Simulation summary

nickel molybdenum oxide (Ni₃Mo₄O₁₅) in P-1, triclinic | r²SCAN+U+rVV10 | compression modulus 113 GPa
BeSiB₂P₄ in I-4, tetragonal | r2SCAN | compression modulus 131 GPa
scandium beryllium silicide (Sc₂Be₁₅Si₂) in R-3m, rhombohedral | r2SCAN | compression modulus 118 GPa
ordered Ge₀.₂₅Si₀.₇₅ in R-3m, rhombohedral | r2SCAN | compression modulus 91 GPa
zirconium nickel nitride (Zr₂NiN) in Cmcm, orthorhombic | r2SCAN | compression modulus 183 GPa
Na2ZnNiO4 in P2/c | r2SCAN | compression modulus 130 GPa
Mn₄Fe₈Ru₂Si₄Bi₅ in Cmmm, orthorhombic | r2SCAN | compression modulus 81 GPa
Si₇C₃O₂N₄ in Cmc2₁, orthorhombic | r2SCAN | compression modulus 154 GPa
Mg₇Zn₂As₂Te₆ in P-4m2, tetragonal | r²SCAN+rVV10 | compression modulus 43 GPa
rubidium platinum rhodium selenide (RbPt₂RhSe₆) in P-31m, trigonal | r²SCAN+rVV10 | compression modulus 31 GPa
cesium lithium uranium selenide (CsLiUSe₃) in Cmcm, orthorhombic | r²SCAN+rVV10 | compression modulus 29 GPa
Ag₃Mg₂O₂(AsO₄) in Cm, monoclinic | r2SCAN | compression modulus 78 GPa
holmium scandium boride (HoScB₄) in P6/mmm, hexagonal | r2SCAN | compression modulus 184 GPa
Mg2VRh4Al in Fd-3m | PBEsol | compression modulus 184 GPa
yttrium scandium silicide (YSc₂Si₂) in I4/mmm, tetragonal | r2SCAN | compression modulus 84 GPa
LiMg2Hf9N12 in P-3m1 | r2SCAN | compression modulus 258 GPa